DFT results

Li5BiS4 in Immm
functional: the Bethe-Salpeter equation for an X-ray absorption spectrum (on r²SCAN's bands)
remark: at one of S's 2 sites
BSE absorption cross-section at the first S K-edge peak: 0.24 Mb

Zn3Al2SeS5 in R3
functional: the Bethe-Salpeter equation for an X-ray absorption spectrum (on r²SCAN's bands)
remark: at one of S's 3 sites
BSE absorption cross-section at the first S K-edge peak: 0.27 Mb

ScIn3S6 in I41/amd, element: S
functional: the Bethe-Salpeter equation for an X-ray absorption spectrum (on r²SCAN's bands)
remark: at one of S's 3 sites
BSE absorption cross-section at the first S K-edge peak: 0.20 Mb

ordered AgIn0.5Ga0.5S2 in I-4
functional: the Bethe-Salpeter equation for an X-ray absorption spectrum (on r²SCAN's bands)
BSE absorption cross-section at the first S K-edge peak: 0.23 Mb

LiMoS2 in P-1, element: S, site: S4
functional: the Bethe-Salpeter equation for an X-ray absorption spectrum (on r²SCAN's bands)
remark: at one of S's 4 sites
BSE absorption cross-section at the first S K-edge peak: 0.24 Mb

RbBS2 in R-3c
functional: the Bethe-Salpeter equation for an X-ray absorption spectrum (on r²SCAN's bands)
remark: at one of S's 2 sites
BSE absorption cross-section at the first S K-edge peak: 0.13 Mb

SrBi4S7 in Cm, element: S, site: S2
functional: the Bethe-Salpeter equation for an X-ray absorption spectrum (on r²SCAN's bands)
remark: at one of S's 7 sites
BSE absorption cross-section at the first S K-edge peak: 0.36 Mb

AgZn2InS4 in I-4
functional: the Bethe-Salpeter equation for an X-ray absorption spectrum (on r²SCAN's bands)
BSE absorption cross-section at the first S K-edge peak: 0.25 Mb